{"compound": "amorphous phase of In-Ga-Zn-O with 1:2:1 cation stoichiometry", "system": "O atom (bonded to 1 In, 2 Ga and 1 Zn; 3.89 Å from the defect) at an O vacancy (charge +2; the missing O was bonded to 2 Ga and 2 Zn; nearest metals Ga at 2.1 Å, Zn at 2.2 Å, Zn at 2.5 Å, Ga at 2.6 Å and Ga at 3.4 Å)", "method": "LAK on r²SCAN geometries", "remark": "such values missed their lab check; a learned potential made the glass", "C_Q(¹⁷O) [MHz]": -2.25}
{"compound": "oxygen vacancy in amorphous Ga–Zn–O (Ga:Zn = 5:1)", "system": "174-atom supercell, sample 7", "method": "HSE06 (relaxed in HSE06) + transition-state theory with r²SCAN prefactors", "remark": "a learned potential made the glass; not checked against measurements", "log10 of the diffusion pre-exponential factor D_0 in cm²/s, charge state +2, 100 to 400 °C": -2.0}